When tetragonal In2Si (I4/mcm) is calculated with rev-vdW-DF2, the density of states within about 0.2 eV of the Fermi level is 0.416 states/eV per atom.
We ran DFT-LDA on rhombohedral ordered SnS0.2Se0.4Te0.4 (R3m) (keeping the Ge5SSe2Te2 lattice) and found that its density of states within about 0.2 eV of the Fermi level is 0.114 states/eV per atom.
We ran WC on RhPt3Zn4 (P4/mmm) (+3% shear strain between [100] and [001]) and found that its density of states within about 0.2 eV of the Fermi level is 0.220 states/eV per atom.
When CuIn2Cl4 (C2/m) is calculated with r2SCAN meta-GGA, the density of states within about 0.2 eV of the Fermi level is 0.397 states/eV per atom.
When cubic Li3Tl (Fm-3m) (+1% (111) biaxial strain, out-of-plane dimension fixed) is calculated with DFT (PBEsol), the density of states within about 0.2 eV of the Fermi level is 0.388 states/eV per atom, the mean Fermi velocity is 8.503 10⁵ m/s, the energy relative to the unstrained cell is 0.748 meV/atom and the mean in-plane stress, positive in tension is 0.641 GPa.
When monoclinic AuAsTe4 (C2/m) (pressurized to 4.5 GPa) is calculated with HSE06 hybrid DFT, the density of states within about 0.2 eV of the Fermi level is 0.429 states/eV per atom.
When MgCuNiAl (F-43m) (on the lattice of MgPtNiAl) is calculated with DFT-LDA, the density of states within about 0.2 eV of the Fermi level is 0.358 states/eV per atom, the mean Fermi velocity is 8.705 10⁵ m/s and the largest spin moment on one atom is 0.000 μB.
When rhombohedral Hf2IrAl3 (R-3m) is calculated with DFT (PBEsol), the density of states within about 0.2 eV of the Fermi level is 0.617 states/eV per atom, the shear modulus (Hill average) is 99.49 GPa, the Young's modulus (Hill average) is 247.7 GPa, the elastic constant C11 is 279.7 GPa, the elastic constant C12 is 92.48 GPa and the elastic constant C13 is 100.5 GPa.
We ran DFT-LDA on tetragonal ScZr2Mg (I-4m2) and found that its density of states within about 0.2 eV of the Fermi level is 1.089 states/eV per atom and its mean Fermi velocity is 2.529 10⁵ m/s.
We ran r2SCAN meta-GGA on Ga5N4Sb (Imm2) and found that its density of states within about 0.2 eV of the Fermi level is 0.102 states/eV per atom.
When tetragonal NiCuIn4 (P4/mmm) (keeping the NiAuIn4 lattice) is calculated with WC, the density of states within about 0.2 eV of the Fermi level is 0.399 states/eV per atom.
When orthorhombic ordered Zr0.5Ti0.5C (Pmmn) is calculated with HSE06 hybrid DFT, the density of states within about 0.2 eV of the Fermi level is 0.092 states/eV per atom, the shear modulus (Hill average) is 186.3 GPa, the Young's modulus (Hill average) is 448.2 GPa, the Poisson's ratio (Hill average) is 0.203, the longitudinal speed of sound in a polycrystal is 9.206 km/s and the transverse speed of sound in a polycrystal is 5.622 km/s.
We ran HSE12s on MnCo2Al (Fm-3m) (+0.8% biaxial strain in the (001) plane) and found that its density of states within about 0.2 eV of the Fermi level is 0.252 states/eV per atom, its spin polarisation near the Fermi level is -6.03 % and its largest spin moment on one atom is 4.282 μB.
When tetragonal Sb4AlNAs4 (I-4) (+1% strain applied along the [110] axis) is calculated with DFT-LDA, the density of states within about 0.2 eV of the Fermi level is 0.147 states/eV per atom, the energy relative to the unstrained cell is 0.252 meV/atom and the uniaxial stress, positive in tension is 0.363 GPa.
When fluorite-type CoSi2 (Fm-3m) (-3% uniaxial strain along [111]) is calculated with HSE06 hybrid DFT, the density of states within about 0.2 eV of the Fermi level is 0.262 states/eV per atom, the mean Fermi velocity is 9.552 10⁵ m/s, the energy relative to the unstrained cell is 9.692 meV/atom and the uniaxial stress, positive in tension is -8.443 GPa.
We ran DFT (PBEsol) on Co4Pd (Immm) and found that its density of states within about 0.2 eV of the Fermi level is 1.069 states/eV per atom, its spin polarisation near the Fermi level is -72.32 %, its shear modulus (Hill average) is 102.3 GPa, its Young's modulus (Hill average) is 266.5 GPa, its largest spin moment on one atom is 1.779 μB and its Poisson's ratio (Hill average) is 0.303.